DFT results

According to r2SCAN+rVV10, the ligand transfer F* + Si(CH3)4 → CH3* + SiF(CH3)3, which hands CH3 to a top Zn atom (originally bonded to 5 F) on ZnF2(110) (1.65 nm² cell) (remark: not checked against measurements) has an adsorption energy E_ads prior to reaction, with negative values for exothermic adsorption of -1.01 eV, an energy of reaction between the separated reactants and the separated products of 0.58 eV, a reaction energy before product desorption, relative to the separated reactants of -0.56 eV and an E_des(product) of 1.14 eV.

According to scalar-relativistic r2SCAN, an isolated neutral Li–F atom pair (lowest electronic state found, classical scattering by the repulsive part of the potential, by centre-of-mass energy) (remark: not checked against measurements) has a momentum-transfer cross section at 100 eV of 0.961 Å², a momentum-transfer cross section at 300 eV of 0.392 Å², a momentum-transfer cross section at 1000 eV of 0.135 Å² and a momentum-transfer cross section at 3000 eV of 0.0403 Å².

At the DFT (r2SCAN) level, the zinc–sodium complex (Zn_Si–Na_i) in elemental silicon (in its lowest form at each charge) shows a ΔV_rel (q = -1, EF = EV) of 15.5 Å^3, a relaxation volume (charge state -1, electron reservoir at the CBM) of 18.3 Å^3, a rate of change of the formation energy with equibiaxial tensile strain in (001), charge -1, Fermi level at the top of the valence band of -118 meV/%, a minimum ∂E_form/∂ε over orientations, uniaxial tension along [110] with lateral relaxation, charge state -1, Fermi level at Ev of -57 meV/% and a maximum strain derivative of the defect formation energy over orientations, uniaxial tension along [110], charge state -1, Fermi level at the VBM of -54 meV/%.

According to PBE0-D3(BJ)/SMD//B3LYP-D4, the aqueous-phase breaking of the Si-Br bond of SiH3-Br by the F⁻ ion (3 further explicit waters, etchant at 1 mol/L, associative path) (remark: this method missed its lab check) has a complexation free energy at 25 °C (reactant complex minus separated reactants) of 30.7 kJ/mol, a G_rel of the intermediate (adduct, 25 °C, separated reactants as reference) of -30.8 kJ/mol and a product-complex free energy at 25 °C, referenced to the free reactants of -48.5 kJ/mol.

According to r2SCAN+rVV10, a freestanding (110)-oriented Hf0.5Zr0.5O2 thin film 7 cation layers thick, cut from the ferroelectric orthorhombic Pca2_1 phase (polar axis c, Hf and Zr in alternate planes, bare) (remark: not checked against measurements) has a surface stress along the 5.06 Å cell edge (tensile positive) of -1.82 N/m, a surface stress τ transverse to the 5.06 Å unit-cell edge (τ > 0 tensile) of 3.65 N/m and a shear surface stress along the 5.06 Å cell edge (absolute value) of 0.77 N/m.

At the rev-vdW-DF2 on r2SCAN+rVV10 geometries level, the reaction Si-O + HF → Si-F + H-O of one molecule with one Si-O bond in regular-density glassy SiO2 (structure created by bond switching) (at one 1.62 Å bond picked as typical, with the attacked Si bonded to 4 O, and the leaving O to 2 Si at an angle of 157° to the bond) (remark: the same calculation in r2SCAN+rVV10 missed its lab check on reaction energies; the glass is a bond-switching model) shows an energy change on reaction, starting from the free gas and the gas-free glass (negative when favoured) of 0.14 eV.

At the PBE0-D3(BJ) level, gaseous AuMe3(PF3) shows a shortest Au-C distance, centre to ligand of 2.054 Å, a longest Au–C distance from central atom to ligand of 2.128 Å, a coordination bond length Au-P, central atom to ligand of 2.263 Å, an intrinsic atomic orbital (IAO) charge of the central Au atom of 0.92 e and a net Bader charge on the Au center of 0.34 e.

At the transition-state theory on optB88-vdW//r2SCAN+rVV10 level, the reaction [C5H6O2]H* + HfCp(NMe2)3 → [C5H6O2]Hf(C5H5)(NMe2)2* + HNMe2 (HfCp(NMe2)3 = (cyclopentadienyl)tris(dimethylamido)hafnium) at a full inhibitor layer of acetylacetone (enol) (bound by Hacac → C5H7O2* + ½ H2; 2.5 per nm²), less one molecule per cell, on clean ruthenium (0001) surface (1.57 nm² cell, gas at 10 Pa) (remark: not checked against measurements; with estimated vibrations) shows a log10 of the net turnover frequency in s⁻¹ at 150 °C, neglecting competing reactions of 4.1, a log10 of the net turnover frequency in s⁻¹ at 250 °C, neglecting competing reactions of 3.5 and a log10 of the net turnover frequency in s⁻¹ at 350 °C, neglecting competing reactions of 1.9.

At the ωB97X-D3(BJ) level, gaseous RhCp(OH2) (name: aqua(cyclopentadienyl)rhodium) shows a length of the shortest bond between central Rh and ligand C of 2.211 Å, a longest center-to-ligand Rh–C distance of 2.326 Å, an internuclear separation R(Rh–O) of 2.280 Å and an angle subtended at Rh by the cyclopentadienyl ring centre and the O atom of 149 degrees.

At the PBEsol + defect scattering theory level, a sulfur interstitial defect (S_i) in ruthenium monoaluminide (Pm-3m, No. 221) (remark: not checked against measurements) shows a dρ_0/dc (c → 0) of 4.84 μΩ cm per at.%.

According to optB88-vdW//rev-vdW-DF2, Si2H6* → SiH3SiH2* + H* on Cu(111) (remark: the same calculation in rev-vdW-DF2 missed its lab check; it probably has a faster way to split) has a transition-state energy referenced to the vapour-phase reactant of -0.64 eV.

At the RPBE//rev-vdW-DF2 level, the dissociation step Co(CO)(NO)(ad) → Co(NO)(ad) + CO(ad) on Co/Si-terminated CoSi(100) precovered with 15.4 × 10¹⁴ Si atoms/cm² (1.17 nm² cell) (remark: the surface itself rearranges; the layer rearranges into a higher form than its reference, and a lower one may exist) shows a forward barrier Ea,fwd, referenced to the adsorbed reactant of 0.74 eV.

At the r2SCAN (VASP) level, one Ge atom replacing one Si atom at the (0001)-plane stacking fault SF(4,1) in carborundum (P6_3mc, No. 186) (4H polytype, Zhdanov numbers counted towards the Si face, charge 0) shows a relaxation volume at a bulk-like site far from the fault plane of 3.0 Å^3.

According to r2SCAN with half a core hole, an O atom (neighbours In at 2.04 Å (which has 6 O), In at 2.07 Å (6 O), In at 2.12 Å (6 O)) in amorphous oxide of In and Ga in the atomic ratio 3:1 (defect-free, quenched sample 3, 1 eV broadening, energy scale calibrated to ZnO's measured peak) (remark: such values missed their lab check; a learned potential made the glass) has an onset energy of the oxygen K-edge NEXAFS spectrum at the 0.25 Mb level of 531.12 eV, a center of gravity of the O K-edge absorption from 528 to 548 eV of 538.58 eV, a location of the 1st of 3 maxima in the O K-edge absorption cross-section of 533.7 eV, a photon energy of O K-edge absorption peak 2 of 3 of 537.6 eV and an O K-edge XANES peak position (peak 3 of 3) of 539.8 eV.

At the PBE0-D3(BJ)//ωB97X-D3(BJ) level, the gas-phase dissociative ionization e⁻ + TaCl4(OEt) → TaCl4 + OEt⁺ (rearranged) + 2 e⁻ (remark: not checked against measurements) shows a reaction threshold energy from thermochemistry at 0 K of 10.34 eV.

According to ωB97M-V//ωB97X-D3(BJ), the gas-phase dissociation NiCl2(py)⁺ → NiCl(py)⁺ + Cl (py: pyridine) (remark: not checked against measurements; a ground state's spin is unsure; spin-contaminated) has a fragmentation energy at 0 K of 1.20 eV.

At the ωB97X-D3(BJ) level, gaseous Ga(OMe)2 (name: dimethoxogallium) shows a distance from central Ga to ligand O of 1.795 Å and an angle between two Ga–O bonds of 112 degrees.

According to HSE06 on r2SCAN+rVV10 geometries, monoclinic P21/c ZrO2 with 12.5% cation-site In doping and 3.12% of O sites vacant for charge compensation (stress-free, one quasi-random Zr28In4O62 cell) (remark: not checked against measurements) has a HOMO offset relative to the polar orthorhombic Pca2_1 phase, with levels aligned at the anions of -0.02 eV and a CBO with respect to the polar Pca21 phase, aligned at the anions of 0.10 eV.

At the LAK on r2SCAN geometries level, an H atom (neighbours In at 1.87 Å (which has 4 O), Zn at 2.18 Å (3 O), In at 2.30 Å (5 O); nearest O at 2.73 and 2.73 Å) at an O vacancy holding one H (charge +1; as H on metal; the missing O was bonded to 3 In and 1 Zn; nearest metals In at 2.0 Å, In at 2.2 Å, Zn at 2.3 Å, In at 2.4 Å and Zn at 3.2 Å) in non-crystalline In–Ga–Zn oxide with [In]:[Ga]:[Zn] = 4:1:1 (remark: such values missed their lab check, which had only other elements; a learned potential made the glass) shows a NQCC C_Q for ²H of 0.037 MHz and an EFG asymmetry parameter η of 0.35.

At the DD-r2SCAN level, a carbon interstitial defect (C_i) in monoclinic hafnium(IV) oxide (net spin 1 μB at charge +1 and 0 μB at charge 0) (remark: the host also self-traps holes; such barriers missed their lab check, and real ones can be far lower) shows a Marcus barrier for valence-band hole capture by the 0 charge state of 1.08 eV.

According to ωB97M-V//ωB97X-D3(BJ), gaseous CHF3 (name: trifluoromethane) has an adiabatic ionisation potential (AIP) of 13.46 eV.

According to rev-vdW-DF2, the reaction Pt(MeCp)(CH3)3* → Pt(MeCp)(CH3)2* + CH3* on Si-terminated PtSi(011) (axes b < a < c) precovered with 3.8 N(CH3)2 per nm² (1.58 nm² cell) (remark: this method missed its lab check on clean surfaces' barriers; it binds differently on the clean surface) has a transition-state energy relative to that on the clean surface, both referenced to the gas phase of 0.54 eV.

According to ωB97M-V//ωB97X-D3(BJ), the gas-phase dissociation Ti(NMe2)2(OH)2⁺ → Ti(NMe2)(OH)2⁺ + NMe2 (remark: not checked against measurements) has a fragmentation energy at 0 K of 2.54 eV.

At the HSE06 on r2SCAN geometries level, an In atom (neighbours O at 2.13, 2.16, 2.17, 2.17 and 2.64 Å; H at 1.80 Å; nearest metal In at 3.22 Å; 1.8 Å from the defect) at interstitial H (charge -1; as H on metal; nearest metals In at 1.8 Å, In at 1.8 Å, In at 3.2 Å, In at 3.3 Å and In at 3.5 Å) in non-crystalline In–Ga–Zn oxide with [In]:[Ga]:[Zn] = 10:1:1 (remark: such values missed their lab check, which had only other elements; a learned potential made the glass; usually not the lowest form at this charge; includes a lasting rearrangement of the glass) shows a ¹¹⁵In NMR quadrupolar coupling parameter C_Q of 242 MHz and an EFG asymmetry parameter η of 0.28.